Simulation summary

r²SCAN+rVV10 run on fluorinated In2O3(111) surface of the bixbyite phase at a F coverage of 3.4 nm⁻², reaction In* + 3 F* + 2 HNMe2(g) → In vacancy + InF(NMe2)2(g) + 2 HF(g) at a top In atom (originally bonded to 3 O and 3 F), 1.78 nm² supercell (remark: this method missed its lab check on which materials etch) finished: overall reaction energy per atom removed = 7.61 eV
r²SCAN+rVV10 run on β-ZrF4(100) surface, reaction Zr* + 4 F* + 3 Sn(acac)2(g) → Zr vacancy + ZrF(acac)3(g) + 3 SnF(acac)(g) at a top Zr atom (originally bonded to 6 F), 1.54 nm² supercell (remark: this method missed its lab check on which materials etch) finished: overall reaction energy per atom removed = 2.56 eV
ωB97M-V//r²SCAN+rVV10 run on α-Al2O3 (0001), clean surface, reaction Al* + 3 HCl(g) + CO(g) → Al vacancy holding 3 H + AlCl3(CO)(g) at a top Al atom (originally bonded to 3 O), 1.37 nm² supercell (remark: not checked against measurements) finished: overall reaction energy per atom removed = -1.71 eV
HSE06-D3(BJ)//r²SCAN+rVV10 run on GaF3(01-12) at its fivefold site, reaction Ga* + 3 F* + 2 HI(g) → Ga vacancy + GaFI2(g) + 2 HF(g) at a top Ga atom (originally bonded to 5 F), 2.01 nm² cell (remark: r2SCAN+rVV10 missed its lab check on which materials etch) finished: overall reaction energy per atom removed = 2.84 eV